Au$_4$AgBa$_2$Sb$_3$ (C222), point defect Pt$_{Au}$ (site 3 of 3), 1 in every 12 substituted
functional: GGA-PBEsol
N(E) within ~0.4 eV of E$_F$: 0.311 states/eV per atom

NiBiF$_6$ (R$\bar{3}$), point defect Cd$_{Ni}$, 1 in every 4 substituted
functional: HSE
N(E) within ~0.4 eV of E$_F$: 0.012 states/eV per atom

Ni$_3$Zr$_2$Hf$_2$As$_8$ (P$\bar{4}$m2), point defect Si$_{As}$ (site 3 of 4), Si doping level: 6.25%
functional: GGA-PBEsol
N(E) within ~0.4 eV of E$_F$: 0.470 states/eV per atom

PtTe (P6$_3$/mmc)
functional: HSE
N(E) within ~0.4 eV of E$_F$: 0.455 states/eV per atom

NiPd$_4$Co$_3$ (P$\bar{6}$m2), point defect Ag$_{Pd}$ (site 2 of 2), Ag doping level: 25%
functional: HSEsol
N(E) within ~0.4 eV of E$_F$: 0.370 states/eV per atom
spin polarization near the Fermi level: -35.34 %
net spin magnetic moment per cell: 7.883 Bohr magnetons
largest local magnetic moment (spin contribution): 2.252 Bohr magnetons

TiSe$_2$ (C2/m), point defect In$_{Ti}$, 1 in every 12 substituted
functional: r2SCAN+D3(BJ)
N(E) within ~0.4 eV of E$_F$: 0.200 states/eV per atom

NiPtSi$_2$ (P2$_1$/m)
functional: LDA
N(E) within ~0.4 eV of E$_F$: 0.301 states/eV per atom

Al$_2$Ta$_3$Zr$_3$C$_4$ (P3m1), neutral point defect V$_{Zr}$ (site 3 of 3), cell size N$_{atoms}$ = 36
functional: OFR2
N(E) within ~0.4 eV of E$_F$: 0.315 states/eV per atom

In3N2P (P3m1)
functional: LDA
N(E) within ~0.4 eV of E$_F$: 0.083 states/eV per atom

Ti6Ir5 (Cmmm), neutral Ir interstitial, 33-atom cell
functional: GGA-PBEsol
N(E) within ~0.4 eV of E$_F$: 0.864 states/eV per atom

Ti$_3$CAsN (P$\bar{3}$m1), point defect O$_{N}$, 1 in every 8 substituted
functional: HSE
N(E) within ~0.4 eV of E$_F$: 0.306 states/eV per atom

VSiTe (P4/nmm), point defect Se$_{Te}$, 1 in every 8 substituted
functional: optPBE-vdW
N(E) within ~0.4 eV of E$_F$: 0.628 states/eV per atom

Rh$_9$Nb$_2$Sc (P4/mmm), neutral point defect N$_{i}$, cell size N$_{atoms}$ = 48
functional: r²SCAN
N(E) within ~0.4 eV of E$_F$: 0.646 states/eV per atom

Ti6VSb2 (P-62m), neutral V-on-Sb antisite, 27-atom cell
functional: HSE12
N(E) within ~0.4 eV of E$_F$: 0.582 states/eV per atom

Ni$_3$PdTi$_8$ (P4/mmm)
functional: r²SCAN
N(E) within ~0.4 eV of E$_F$: 0.789 states/eV per atom

Ta2Nb2Ir (Fmmm)
functional: GGA-PBEsol
remark: doubtful: it relaxed to a cell whose proportions differ from the given one's by over 8%
N(E) within ~0.4 eV of E$_F$: 0.661 states/eV per atom

T1-Mo$_5$Si$_3$
functional: r2SCAN-L
N(E) within ~0.4 eV of E$_F$: 0.660 states/eV per atom

Ga$_2$CuPt$_4$La (R$\bar{3}$m)
functional: r²SCAN
N(E) within ~0.4 eV of E$_F$: 0.382 states/eV per atom

VAu3 (Pm-3m)
functional: OFR2
remark: doubtful
N(E) within ~0.4 eV of E$_F$: 0.978 states/eV per atom

L12 Pt$_3$Mn, point defect Ni$_{Mn}$, 1 in every 8 substituted
functional: r²SCAN
N(E) within ~0.4 eV of E$_F$: 0.740 states/eV per atom
largest local magnetic moment (spin contribution): 3.986 Bohr magnetons

Sn$_3$NbS$_7$Se (P3m1), point defect As$_{Se}$, 1 in every 4 substituted
functional: vdW-DF-cx
N(E) within ~0.4 eV of E$_F$: 0.193 states/eV per atom

InB$_3$P$_4$ (P$\bar{4}$m2)
functional: MS2
N(E) within ~0.4 eV of E$_F$: 0.054 states/eV per atom

InCa$_3$NSb$_2$ (Immm), point defect Si$_{Sb}$, 1 in every 10 substituted
functional: HSE
N(E) within ~0.4 eV of E$_F$: 0.219 states/eV per atom

Zn$_5$Ag (P$\bar{6}$2m), neutral point defect V$_{Zn}$ (next to 2 Ag and 10 Zn), cell size N$_{atoms}$ = 36
functional: GGA-PBEsol
N(E) within ~0.4 eV of E$_F$: 0.200 states/eV per atom